With r²SCAN+rVV10, we obtain for chalcopyrite CdSiSb2 a BTE-calculated LTC along the a axis at 300 K using r2SCAN of 6.10 W/m·K, a b-axis lattice thermal conductivity at 300 K from the Boltzmann transport equation with r2SCAN of 6.10 W/m·K, a κL along c at 300 K (r2SCAN-BTE) of 5.45 W/m·K, a phonon mean free path at 50% cumulative lattice thermal conductivity at 300 K (BTE, r2SCAN) of 175.4 nm, a direction-averaged phonon thermal conductivity of the isotopically pure crystal at 300 K from the Boltzmann transport equation with r2SCAN of 5.98 W/m·K and a 4-phonon to total scattering rate ratio for heat-carrying modes (phonon BTE, r2SCAN, 300 K) of 20.2 %.